Computed values

| Crystal | Symmetry | Method | Mixing energy relative to PdAl and NiAl in the P213 structure [meV/atom] |
|---|---|---|---|
| NiPdAl2 | P2_1 | RPA@r2SCAN | 4.045 |